Computed values

r2SCAN+rVV10 predicts that SiMe2(NMe2)2 adsorbed on hydroxylated wurtzite ZnO(0001), with 5.6 bridging OH per nm² (coverage 0.92 per nm², intact) (remark: the slab has an unscreened polarization field; a bond of the surface opens) has a shortest bond from adsorbate N to surface Zn of 2.11 Å, a shortest bond from adsorbate Si to surface O of 1.85 Å, a largest change in Si-N bond length on adsorption of 0.166 Å, a largest change in Si-C bond length on adsorption of 0.076 Å and a largest change in C-N bond length on adsorption of 0.039 Å.